Computed values

r²SCAN+rVV10 gives LaSbSe (P4/nmm) a ΔHf of -1.77 eV/atom.
HSE06 predicts that zinc-blende beryllium sulphide (F4̄3m) has a ΔHf of -1.20 eV/atom. In experiments on it, the formation enthalpy is -55.8 kcal/mol (298 K).
r2SCAN predicts that Ag₄Pd₉Ba₄ (R3̄m) has a ΔHf of -0.43 eV/atom.
r2SCAN gives tribasic sodium phosphate (P2₁) a ΔHf of -2.36 eV/atom. Experiment gives Na3PO4 (P-421c) a formation enthalpy of -1917.4 kJ/mol (298 K).